Task: estimate the DFT (PBEsol) result for a random distribution of Cl on the Ir sublattice of cubic IrAl in #221 (6% of Ir sites, equivalent to 2.8 per 100 total lattice sites) (remark: many defects may have changed form on relaxing).
Answer: smallest nearest-neighbour separation between chlorine atoms 2.63 Å, d_min(Cl–Ir) 2.41 Å, d_min(Cl–Al) 2.28 Å, smallest nearest-neighbour separation between iridium atoms 2.88 Å, d_min(Ir–Al) 2.45 Å and smallest nearest-neighbour separation between aluminum atoms 2.74 Å

Task: estimate the DFT (PBEsol) result for a random distribution of Cl on the C sublattice of cubic TaC in #225 (12% of C sites, equivalent to 5.8 per 100 total lattice sites).
Answer: smallest nearest-neighbour separation between chlorine atoms 2.75 Å, d_min(Cl–C) 2.79 Å, d_min(Cl–Ta) 2.32 Å, smallest nearest-neighbour separation between carbon atoms 2.99 Å, d_min(C–Ta) 1.99 Å and smallest nearest-neighbour separation between tantalum atoms 2.65 Å